With HSE, we obtain for CdO (Fm-3m) a lattice parameter along the a axis of 4.705 Å. Measurements on it find a = 4.69 Å (sodium chloride structure, 298 K).
With r2SCANh, we obtain for Sc5Ga3 (P63/mcm) a net spin moment of 0.00 μB per atom.